Computed values

r²SCAN + spin-orbit coupling gives holes in orthorhombic WCoB [Pnma, #62] (remark: The undoped crystal's own electrons and holes change the coefficient by 10 μV/K or more up to 10²¹ per cm³ at 300 K, up to 10²¹ at 600 K and up to 10²¹ at 900 K, and the second set's often at heavier doping and lower temperature too. Those values, of which some even have their sign reversed, hang on the overlap, and on giving electrons and holes the same relaxation time. r2SCAN can close a real gap. HSE06 gives these bands no gap) a thermopower S with 1e+18 carriers/cm³ at 900 K of -11 uV/K, a thermopower S with 1e+19 carriers/cm³ at 900 K of -11 uV/K, a thermopower S with 1e+20 carriers/cm³ at 900 K of -10 uV/K and a thermopower S with 1e+21 carriers/cm³ at 900 K of 0 uV/K.
HSE06 + spin-orbit coupling predicts that electrons in rhombohedral Ca3SiO5 [R3m] has a thermopower S with 1e+18 carriers/cm³ at 900 K of -542 uV/K, a thermopower S with 1e+19 carriers/cm³ at 900 K of -345 uV/K and a thermopower S with 1e+20 carriers/cm³ at 900 K of -162 uV/K.
HSE06 + spin-orbit coupling gives electrons in orthorhombic strontium tin oxide (SrSnO3) [Imma, #74] a thermopower S with 1e+18 carriers/cm³ at 900 K of -489 uV/K, a thermopower S with 1e+19 carriers/cm³ at 900 K of -294 uV/K and a thermopower S with 1e+20 carriers/cm³ at 900 K of -121 uV/K.
HSE06 + spin-orbit coupling predicts that electrons in calcite-type indium(III) borate has a thermopower S with 1e+18 carriers/cm³ at 900 K of -538 uV/K, a thermopower S with 1e+19 carriers/cm³ at 900 K of -341 uV/K and a thermopower S with 1e+20 carriers/cm³ at 900 K of -158 uV/K.
HSE06 + spin-orbit coupling predicts that electrons in CdInSbS [R3m] has a thermopower S with 1e+18 carriers/cm³ at 900 K of -12 uV/K, a thermopower S with 1e+19 carriers/cm³ at 900 K of -81 uV/K and a thermopower S with 1e+20 carriers/cm³ at 900 K of -78 uV/K.
HSE06 + spin-orbit coupling gives electrons in orthorhombic Ca2ScGaS5 [Cmc21, #36] a thermopower S with 1e+18 carriers/cm³ at 900 K of -595 uV/K, a thermopower S with 1e+19 carriers/cm³ at 900 K of -397 uV/K, a thermopower S with 1e+20 carriers/cm³ at 900 K of -206 uV/K and a thermopower S with 1e+21 carriers/cm³ at 900 K of -65 uV/K.
r²SCAN + spin-orbit coupling gives holes in C6H6CdN4O4 [P-1] (remark: The holes are so heavy that they may hop rather than move in bands, which the calculation assumes) a thermopower S with 1e+18 carriers/cm³ at 900 K of 763 uV/K, a thermopower S with 1e+19 carriers/cm³ at 900 K of 564 uV/K, a thermopower S with 1e+20 carriers/cm³ at 900 K of 366 uV/K and a thermopower S with 1e+21 carriers/cm³ at 900 K of 167 uV/K.
HSE06 + spin-orbit coupling predicts that holes in chalcopyrite cadmium germanium diphosphide [I-42d, #122] has a thermopower S with 1e+18 carriers/cm³ at 900 K of 652 uV/K, a thermopower S with 1e+19 carriers/cm³ at 900 K of 456 uV/K, a thermopower S with 1e+20 carriers/cm³ at 900 K of 272 uV/K and a thermopower S with 1e+21 carriers/cm³ at 900 K of 126 uV/K.
r²SCAN + spin-orbit coupling gives electrons in rhombohedral CdGa4P4S [R3m, #160] a thermopower S with 1e+18 carriers/cm³ at 900 K of -687 uV/K, a thermopower S with 1e+19 carriers/cm³ at 900 K of -489 uV/K, a thermopower S with 1e+20 carriers/cm³ at 900 K of -295 uV/K and a thermopower S with 1e+21 carriers/cm³ at 900 K of -124 uV/K.
HSE06 + spin-orbit coupling gives electrons in monoclinic ZnGeAsP [Cc, #9] a thermopower S with 1e+18 carriers/cm³ at 900 K of -673 uV/K, a thermopower S with 1e+19 carriers/cm³ at 900 K of -476 uV/K, a thermopower S with 1e+20 carriers/cm³ at 900 K of -287 uV/K and a thermopower S with 1e+21 carriers/cm³ at 900 K of -130 uV/K.
HSE06 + spin-orbit coupling gives electrons in orthorhombic SrSnS3 [Pnma, #62] a thermopower S with 1e+18 carriers/cm³ at 900 K of -657 uV/K, a thermopower S with 1e+19 carriers/cm³ at 900 K of -459 uV/K, a thermopower S with 1e+20 carriers/cm³ at 900 K of -264 uV/K and a thermopower S with 1e+21 carriers/cm³ at 900 K of -92 uV/K.
HSE06 + spin-orbit coupling gives holes in AgCu2AsS4 [I-42m] a thermopower S with 1e+18 carriers/cm³ at 900 K of 710 uV/K, a thermopower S with 1e+19 carriers/cm³ at 900 K of 518 uV/K, a thermopower S with 1e+20 carriers/cm³ at 900 K of 326 uV/K and a thermopower S with 1e+21 carriers/cm³ at 900 K of 160 uV/K.
HSE06 gives electrons in hexagonal NdPdAs [P63/mmc, #194] a thermopower S with 1e+18 carriers/cm³ at 900 K of -12 uV/K, a thermopower S with 1e+19 carriers/cm³ at 900 K of -13 uV/K, a thermopower S with 1e+20 carriers/cm³ at 900 K of -17 uV/K and a thermopower S with 1e+21 carriers/cm³ at 900 K of -48 uV/K.
r²SCAN + spin-orbit coupling gives electrons in monoclinic LiTa3O8 [P21/c, #14] a thermopower S with 1e+18 carriers/cm³ at 900 K of -790 uV/K, a thermopower S with 1e+19 carriers/cm³ at 900 K of -591 uV/K, a thermopower S with 1e+20 carriers/cm³ at 900 K of -393 uV/K and a thermopower S with 1e+21 carriers/cm³ at 900 K of -197 uV/K.
HSE06 + spin-orbit coupling gives electrons in monoclinic GaAl2Te3 [C2/m, #12] a thermopower S with 1e+18 carriers/cm³ at 900 K of -694 uV/K, a thermopower S with 1e+19 carriers/cm³ at 900 K of -496 uV/K, a thermopower S with 1e+20 carriers/cm³ at 900 K of -302 uV/K and a thermopower S with 1e+21 carriers/cm³ at 900 K of -130 uV/K.
HSE06 + spin-orbit coupling predicts that electrons in monoclinic Mg(H2PO4)2·2H2O [P21/c, #14] has a thermopower S with 1e+18 carriers/cm³ at 900 K of -547 uV/K, a thermopower S with 1e+19 carriers/cm³ at 900 K of -350 uV/K and a thermopower S with 1e+20 carriers/cm³ at 900 K of -167 uV/K.
HSE06 + spin-orbit coupling predicts that electrons in hexagonal Ba3Sr3As4P2 [P-62m, #189] has a thermopower S with 1e+18 carriers/cm³ at 900 K of -534 uV/K, a thermopower S with 1e+19 carriers/cm³ at 900 K of -382 uV/K, a thermopower S with 1e+20 carriers/cm³ at 900 K of -201 uV/K and a thermopower S with 1e+21 carriers/cm³ at 900 K of -86 uV/K.
r²SCAN + spin-orbit coupling predicts that holes in cubic Ca3AsN (remark: The undoped crystal's own electrons and holes change the coefficient by 10 μV/K or more up to 10¹⁸ per cm³ at 900 K, and the second set's often at heavier doping and lower temperature too. Those values hang on the gap, and on giving electrons and holes the same relaxation time. r2SCAN usually makes a gap too narrow. HSE06 gives these bands a gap of 1.44 eV) has a thermopower S with 1e+18 carriers/cm³ at 900 K of 582 uV/K, a thermopower S with 1e+19 carriers/cm³ at 900 K of 401 uV/K, a thermopower S with 1e+20 carriers/cm³ at 900 K of 219 uV/K and a thermopower S with 1e+21 carriers/cm³ at 900 K of 87 uV/K.
r²SCAN + spin-orbit coupling predicts that holes in CdZnSi2As4 [I-4] has a thermopower S with 1e+18 carriers/cm³ at 900 K of 671 uV/K, a thermopower S with 1e+19 carriers/cm³ at 900 K of 475 uV/K, a thermopower S with 1e+20 carriers/cm³ at 900 K of 287 uV/K and a thermopower S with 1e+21 carriers/cm³ at 900 K of 135 uV/K.
r²SCAN + spin-orbit coupling gives holes in CaTiTeO6 [P312] (remark: The holes are so heavy that they may hop rather than move in bands, which the calculation assumes) a thermopower S with 1e+18 carriers/cm³ at 900 K of 872 uV/K, a thermopower S with 1e+19 carriers/cm³ at 900 K of 674 uV/K, a thermopower S with 1e+20 carriers/cm³ at 900 K of 475 uV/K and a thermopower S with 1e+21 carriers/cm³ at 900 K of 277 uV/K.
r²SCAN + spin-orbit coupling gives holes in rhombohedral CaBiO3 [R3, #146] (remark: The holes are so heavy that they may hop rather than move in bands, which the calculation assumes) a thermopower S with 1e+18 carriers/cm³ at 900 K of 830 uV/K, a thermopower S with 1e+19 carriers/cm³ at 900 K of 632 uV/K, a thermopower S with 1e+20 carriers/cm³ at 900 K of 433 uV/K and a thermopower S with 1e+21 carriers/cm³ at 900 K of 233 uV/K.
HSE06 gives holes in rhombohedral TlErSe2 [R-3m, #166] a thermopower S with 1e+18 carriers/cm³ at 900 K of 482 uV/K, a thermopower S with 1e+19 carriers/cm³ at 900 K of 287 uV/K and a thermopower S with 1e+20 carriers/cm³ at 900 K of 121 uV/K.
r²SCAN + spin-orbit coupling gives holes in tetragonal Ag2CuPTe4 [I-4, #82] (remark: The undoped crystal's own electrons and holes change the coefficient by 10 μV/K or more up to 10¹⁹ per cm³ at 300 K, up to 10²⁰ at 600 K and up to 10²⁰ at 900 K, and the second set's often at heavier doping and lower temperature too. Those values hang on the overlap, and on giving electrons and holes the same relaxation time. r2SCAN can close a real gap. HSE06 gives these bands a gap of 0.37 eV) a thermopower S with 1e+18 carriers/cm³ at 900 K of 30 uV/K, a thermopower S with 1e+19 carriers/cm³ at 900 K of 38 uV/K, a thermopower S with 1e+20 carriers/cm³ at 900 K of 103 uV/K and a thermopower S with 1e+21 carriers/cm³ at 900 K of 102 uV/K.
r²SCAN + spin-orbit coupling predicts that holes in tetragonal YBi(AsO4)2 [I-4m2, #119] has a thermopower S with 1e+18 carriers/cm³ at 900 K of 702 uV/K, a thermopower S with 1e+19 carriers/cm³ at 900 K of 504 uV/K, a thermopower S with 1e+20 carriers/cm³ at 900 K of 307 uV/K and a thermopower S with 1e+21 carriers/cm³ at 900 K of 120 uV/K.